Computed values

We ran r2SCAN+rVV10 on C13H14BrNO4 [C2] and found that its C 2p orbital occupancy per atom is 2.8, its occupied C 2p band centre relative to the VBM is -4.68 eV, its H 1s orbital occupancy per atom is 0.7, its occupied H 1s band centre relative to the VBM is -5.10 eV, its O 2p orbital occupancy per atom is 4.5 and its occupied O 2p band centre relative to the VBM is -3.59 eV. When Mg6Ir7Al16 [Fm-3m] is calculated with r²SCAN, the Ir 5d orbital occupancy per atom is 8.3, the centre of gravity of the occupied Ir 5d states with respect to the Fermi energy is -3.48 eV, the Al 3p orbital occupancy per atom is 2.4 and the centre of gravity of the occupied Al 3p states with respect to the Fermi energy is -4.28 eV. We ran r²SCAN on Ac2PtZn3 [Pmm2] and found that its Zn 3d orbital occupancy per atom is 9.9 and its centre of gravity of the occupied Zn 3d states with respect to the Fermi energy is -7.45 eV. We ran r²SCAN on HfTi$_{2}$NiPd$_{3}$As$_{4}$ [Pm] and found that its Hf 5d orbital occupancy per atom is 3.2, its centre of gravity of the occupied Hf 5d states with respect to the Fermi energy is -3.26 eV, its Ti 3d orbital occupancy per atom is 2.9, its centre of gravity of the occupied Ti 3d states with respect to the Fermi energy is -2.22 eV, its Ni 3d orbital occupancy per atom is 8.9 and its centre of gravity of the occupied Ni 3d states with respect to the Fermi energy is -2.11 eV. We ran r²SCAN on Pr$_{21}$Fe$_{8}$C$_{12}$Bi$_{7}$ [Fm-3m] and found that its Bi 6s orbital occupancy per atom is 1.6, its centre of gravity of the occupied Bi 6s states with respect to the Fermi energy is -10.88 eV, its Bi 6p orbital occupancy per atom is 3.8 and its centre of gravity of the occupied Bi 6p states with respect to the Fermi energy is -2.36 eV. When NiRhO4 [P2/m] is calculated with r2SCAN+U, the Ni 3d orbital occupancy per atom is 8.0, the centre of gravity of the occupied Ni 3d states with respect to the Fermi energy is -3.65 eV, the Rh 4d orbital occupancy per atom is 6.7, the centre of gravity of the occupied Rh 4d states with respect to the Fermi energy is -3.97 eV, the O 2p orbital occupancy per atom is 4.8 and the centre of gravity of the occupied O 2p states with respect to the Fermi energy is -3.70 eV. We ran r2SCAN+U on Sr$_{2}$FeSbO$_{6}$ [P-1] and found that its Fe 3d orbital occupancy per atom is 5.6, its occupied Fe 3d band centre relative to the VBM is -5.75 eV, its Sb 5s orbital occupancy per atom is 0.6, its occupied Sb 5s band centre relative to the VBM is -8.28 eV, its Sb 5p orbital occupancy per atom is 1.0 and its occupied Sb 5p band centre relative to the VBM is -4.79 eV. We ran r2SCAN+U+rVV10 on ScVCl$_{6}$ [C2/c] and found that its Sc 3d orbital occupancy per atom is 1.5, its V 3d orbital occupancy per atom is 3.4, its occupied V 3d band centre relative to the VBM is -1.85 eV, its Cl 3p orbital occupancy per atom is 5.4 and its occupied Cl 3p band centre relative to the VBM is -2.44 eV. When Sc$_{6}$Zn$_{5}$Ga [Cmmm] is calculated with r²SCAN, the Ga 4p orbital occupancy per atom is 3.0 and the centre of gravity of the occupied Ga 4p states with respect to the Fermi energy is -2.25 eV. When La2GeO4Se [Pbcm] is calculated with r²SCAN, the Ge 4p orbital occupancy per atom is 1.0, the occupied Ge 4p band centre relative to the VBM is -6.05 eV, the O 2p orbital occupancy per atom is 4.9, the occupied O 2p band centre relative to the VBM is -4.40 eV, the Se 4p orbital occupancy per atom is 4.7 and the occupied Se 4p band centre relative to the VBM is -1.31 eV. We ran r²SCAN on Ti$_{6}$InSb [Amm2] and found that its Sb 5s orbital occupancy per atom is 1.5, its centre of gravity of the occupied Sb 5s states with respect to the Fermi energy is -10.67 eV, its Sb 5p orbital occupancy per atom is 3.8 and its centre of gravity of the occupied Sb 5p states with respect to the Fermi energy is -4.07 eV. We ran r²SCAN on Ac3Nb2N5S2 [I4/mmm] and found that its N 2p orbital occupancy per atom is 4.0, its occupied N 2p band centre relative to the VBM is -2.71 eV, its S 3p orbital occupancy per atom is 4.5 and its occupied S 3p band centre relative to the VBM is -2.28 eV. When Cs3OAt [P63/mmc] is calculated with r2SCAN+rVV10, the Cs 5p orbital occupancy per atom is 5.9, the occupied Cs 5p band centre relative to the VBM is -8.54 eV, the O 2p orbital occupancy per atom is 5.4, the occupied O 2p band centre relative to the VBM is -0.17 eV, the At 6p orbital occupancy per atom is 5.7 and the occupied At 6p band centre relative to the VBM is -2.65 eV. When Ti4Nb2Ge3C3 [C2/c] is calculated with r²SCAN, the Ti 3d orbital occupancy per atom is 2.9, the centre of gravity of the occupied Ti 3d states with respect to the Fermi energy is -2.77 eV, the Nb 4d orbital occupancy per atom is 4.1, the centre of gravity of the occupied Nb 4d states with respect to the Fermi energy is -3.42 eV, the Ge 4s orbital occupancy per atom is 1.4 and the centre of gravity of the occupied Ge 4s states with respect to the Fermi energy is -8.93 eV. We ran r²SCAN on Lu$_{2}$ReB$_{6}$ [Pbam] and found that its B 2p orbital occupancy per atom is 2.5 and its centre of gravity of the occupied B 2p states with respect to the Fermi energy is -4.21 eV. When BaSrHgAs2 [Cmc21] is calculated with r2SCAN+rVV10, the Ba 5p orbital occupancy per atom is 6.0, the occupied Ba 5p band centre relative to the VBM is -13.48 eV, the Hg 5d orbital occupancy per atom is 9.9, the occupied Hg 5d band centre relative to the VBM is -7.22 eV, the As 4s orbital occupancy per atom is 1.8 and the occupied As 4s band centre relative to the VBM is -10.06 eV.